Computed values

rev-vdW-DF2 gives SiH2I2(ads) → SiH2I(ads) + I(ads) on the Mo(111) surface (remark: this method missed its lab check; it probably has a faster way to split; no saddle, as the path falls straight to the products; a reactant or product has no intact minimum; further bonds break past the saddle) an E_a along the proposed path (from the adsorbed reactant) of 0.24 eV and an E_max(proposed path) − E(gas-phase reactant) of -1.03 eV.